{"compound": "Fe4VSe5", "space_group": "C2221", "method": "r2SCAN+rVV10", "volume [Å³/atom]": 17.7}
{"compound": "Fe2WO6", "space_group": "R3m", "method": "r2SCAN+U", "largest atomic moment [μB]": 3.85, "magnetisation [T]": 0.00, "lead of parallel spins over the best other order [meV per magnetic atom]": -194}
{"compound": "CaMnBeAs2", "space_group": "P3m1", "method": "HSE06", "calculated band gap [eV]": 1.46}
{"compound": "Ba2MoN2", "space_group": "I-4", "method": "r2SCAN", "formation energy [eV/atom]": -0.49}
{"compound": "GaWN3", "space_group": "Pmn21", "method": "r2SCAN", "volume [Å³/atom]": 10.5}
{"compound": "MgHf3Mo", "space_group": "P3", "method": "r2SCAN", "net magnetic moment [μB/atom]": 0.00}
{"compound": "LaSc2Ge3", "space_group": "Cmcm", "method": "r2SCAN", "net magnetic moment [μB/atom]": 0.00}
{"compound": "beta1-Cu3Al", "space_group": "Fm-3m", "method": "r2SCAN", "density [g/cm³]": 7.48, "energy above competing phases [meV/atom]": 17, "cohesive energy [eV/atom]": 4.00, "states at Fermi level [per eV per atom]": 0.26}
{"compound": "Au2SiTe3", "space_group": "P21/c", "system": "ISPIN = 1", "method": "r2SCAN+rVV10", "density [g/cm³]": 8.13, "cohesive energy [eV/atom]": 3.36}
{"compound": "B5C2N5", "space_group": "P3m1", "method": "r2SCAN", "shear modulus [GPa]": 421, "Young's modulus [GPa]": 932}
{"compound": "aeschynite-type DyCrWO6", "method": "r2SCAN+U", "formation energy [eV/atom]": -2.85}
{"compound": "CoSiTe4", "space_group": "P1", "method": "r2SCAN+rVV10", "calculated band gap [eV]": 0.00}
{"compound": "Cs2HgS", "space_group": "Fm-3m", "method": "r2SCAN+rVV10", "volume [Å³/atom]": 36.0}
{"compound": "Tm4FeSbO10", "space_group": "Pm", "system": "transition: Curie", "method": "HSE06 fit to orders", "Curie-Weiss temperature by the fit to orders in HSE06 [K]": -576}
{"compound": "Li2Mn2GaTe5", "space_group": "P21", "method": "r2SCAN", "shear modulus [GPa]": 7, "Young's modulus [GPa]": 19}
{"compound": "WMnB(101) surface", "space_group": "Fmmm", "method": "r2SCAN", "work function [eV]": 3.82}
{"compound": "MnNbO3", "space_group": "P-1", "method": "r2SCAN+U", "density [g/cm³]": 5.53, "energy above competing phases [meV/atom]": 43}
{"compound": "NaMn3AlO8(0001) surface", "space_group": "R-3m", "method": "r2SCAN", "remark": "may be polar", "surface energy [J/m2]": 0.72}
{"compound": "La3Mn2N6", "space_group": "I4/mmm", "method": "PBEsol", "formation energy [eV/atom]": -1.04}
{"compound": "Ba3Nb2O7", "space_group": "I4/mmm", "method": "r2SCAN", "bulk modulus [GPa]": 142}
{"compound": "Li6Mn2O5F3", "space_group": "C2/m", "method": "r2SCAN+U", "volume [Å³/atom]": 8.3}
{"compound": "ZrSi3", "space_group": "Pmma", "method": "r2SCAN", "formation energy [eV/atom]": -0.45}
{"compound": "LiAlGeSe4(211) surface", "space_group": "I-4", "method": "r2SCAN", "surface energy [J/m2]": 0.45}
{"compound": "NiCoO2", "space_group": "R-3m", "method": "r2SCAN+U", "density [g/cm³]": 6.61}
{"compound": "Cu3Cr2F17", "space_group": "C2/m", "method": "r2SCAN+U+rVV10", "density [g/cm³]": 4.06}
{"compound": "CuCoCr2Te6", "space_group": "Cm", "method": "r2SCAN+rVV10", "formation energy [eV/atom]": -0.20}
{"compound": "Li6LaAs3(0001) surface", "space_group": "P31m", "method": "r2SCAN", "remark": "may be polar", "surface energy [J/m2]": 0.60}
{"compound": "K4PbO3(O2)", "space_group": "P-1", "method": "r2SCAN", "calculated band gap [eV]": 1.26}
{"compound": "TiNi6Ge", "space_group": "P4/mmm", "method": "r2SCAN", "net magnetic moment [μB/atom]": 0.00}
{"compound": "Cd4TlBiAs4(101) surface", "space_group": "P2/m", "method": "r2SCAN+rVV10", "surface energy [J/m2]": 0.53}
{"compound": "Cu5GaO3S", "space_group": "Cmc21", "method": "r2SCAN+rVV10", "density [g/cm³]": 6.12, "energy above competing phases [meV/atom]": 149, "cohesive energy [eV/atom]": 4.25}
{"compound": "MgIn2Ga", "space_group": "P21/m", "method": "r2SCAN", "net magnetic moment [μB/atom]": 0.00}